Computed values

| compound | symmetry | functional | magnetic anisotropy constant [MJ/m³] | magnetic anisotropy energy [meV per magnetic atom] | magnetic anisotropy field [T] | magnetic hardness parameter | bound on the energy product [kJ/m³] |
|---|---|---|---|---|---|---|---|
| Y3FeCo8 | R-3m | r2SCAN + spin-orbit coupling | 2.52 | 0.31 | 7.3 | 2.06 | 148 |